- Ca$_{4}$Sc$_{6}$O$_{13}$ (I-43m): HSE12s bulk modulus 79 GPa
- SnGe$_{4}$Si (Imm2), P = 1.5 GPa: HSE06 (remark: without LO-TO splitting) ω$_{max}$(Γ) 390 cm⁻¹